Calculated properties

With LAK on r2SCAN geometries, we obtain for an O atom (bonded to 2 In and 1 Ga at 1.84 to 2.20 Å) in amorphous InGaZnO4 (defect-free, quenched sample 5) (remark: such values missed their lab check; a learned potential made the glass) a quadrupole coupling C_Q of ¹⁷O of 3.95 MHz.